MoMnBa2O6 (space group R-3m) | r2SCAN+U shifted to the HSE06 gap | computed offset of the absorption onset above the band gap: 0.15 eV | direct optical absorption onset E_onset at 10 μm⁻¹: 2.26 eV | α at 589 nm (direct transitions only): 3.1 per μm | ideal solar cell efficiency for a 0.5 μm thick absorber with direct absorption only: 20.0 %
EuRb4Br6 (space group R-3c) | r2SCAN+rVV10 | Eu local moment: 6.89 Bohr magnetons
ZnZr2Y (space group P4mm) | r2SCAN | real permittivity ε′ at 633 nm: -4.5 | imaginary part of the dielectric function at 633 nm: 18
KV4P7O24 (space group P-1) | r2SCAN+U | Weiss temperature: 4.4 K
Mg3PdIn3 (space group P63/mmc) | r2SCAN | reflectivity at 450 nm: 79 % | reflectivity at 550 nm: 76 % | reflectivity at 633 nm: 74 % | reflectivity at 650 nm: 75 %
CdBr2·2H2O (space group C2/m) | r2SCAN+rVV10 | computed minimum direct band gap: 3.66 eV
AgIn5Ga4 (space group P4/mmm) | r2SCAN | worst-axis resistivity scaling figure of merit ρ0 × λ: 11.2 ×10⁻¹⁶ Ω m²
HfBaSe3 (space group C2/c) | HSE06 | computed minimum direct band gap: 0.54 eV | computed Eg (with SOC): 0.38 eV | computed lowest direct bandgap including spin-orbit interaction: 0.38 eV
Pt3MnY2Si4 (space group P-4m2) | r2SCAN | Y 4d PDOS at EF (states/eV/Y atom): 0.36 | Mn 3d PDOS at EF (states/eV/Mn atom): 0.34 | Pt 5d PDOS at EF (states/eV/Pt atom): 0.13 | Si 3p PDOS at EF (states/eV/Si atom): 0.19
GeCl2 (space group C2/c) | r2SCAN+rVV10 | volume: 26.3 Å^3/atom
InCuNi2 (space group I4/mmm) | r2SCAN | Ni 3d PDOS at EF (states/eV/Ni atom): 0.37 | Cu 3d PDOS at EF (states/eV/Cu atom): 0.11 | In 5s PDOS at EF (states/eV/In atom): 0.048 | In 5p PDOS at EF (states/eV/In atom): 0.25
V3O5F3 (space group Cc) | r2SCAN+U | NV (300 K): 4.3e+20 cm^-3 | energy offset ΔE to the next same-spin valence band: 0.01 eV | absolute energy difference between the majority- and minority-spin VBMs: 1.72 eV
AgTeCl5 (space group Cc) | r2SCAN+rVV10 | energy above the ground-state hull: 54 meV atom⁻¹ | cohesive energy Ec: 2.46 eV/atom | calculated density: 3.47 g cm⁻³ | heat of formation with spin-orbit effects included: -0.704 eV/atom
LiAuI3 (space group P-1) | r2SCAN+rVV10 | energy above the ground-state hull: 63 meV atom⁻¹ | cohesive energy Ec: 2.48 eV/atom | calculated density: 5.81 g cm⁻³ | heat of formation with spin-orbit effects included: -0.502 eV/atom
YbSr2S3 (space group P-3m1) | r2SCAN+rVV10 | computed Eg (with SOC): 0.00 eV
Ba2SrNp3N8 (space group R3m) | r2SCAN | hole effective mass in the ab plane: 25 m₀ | mh* (∥ c): 5.5 m₀